DFT results

| Crystal | Space group | Method | Result |
|---|---|---|---|
| Cu2TaHfGe4 | P4mm | r2SCAN meta-GGA | interband ε2 (3 eV) 18; interband ε2 (5 eV) 13 |
| Rh6FeMn | P4/mmm | r2SCAN meta-GGA | interband ε2 (0.5 eV) 181; interband ε2 (0.75 eV) 95; interband ε2 (1 eV) 76; interband ε2 (1.25 eV) 63; interband ε2 (1.5 eV) 53; interband ε2 (2 eV) 33 |